hexagonal AgMn$_4$C$_2$As (space group P$\bar{6}$m2, #187) by r2SCAN -> heat of formation -0.04 eV/atom
triclinic C$_7$H$_5$NS$_5$ (space group P$\bar{1}$, #2) by vdW-DF-cx (remark: doubtful: it includes the strain energy of another functional's geometry) -> heat of formation 0.14 eV/atom